Computed values

According to r2SCAN+SOC, the neutral C interstitial ($\mathrm{C_{i}}$) in MgZr$_3$Pd$_{12}$ (P4/mmm, no. 123) (32-atom supercell) has a density of states within about 0.4 eV of the Fermi level of 0.318 states/eV per atom.

According to GGA-PBEsol, CrTi$_3$C$_2$N$_2$ (P4mm, no. 99) has a density of states within about 0.4 eV of the Fermi level of 0.309 states/eV per atom and a largest spin moment on one atom of 1.881 μB.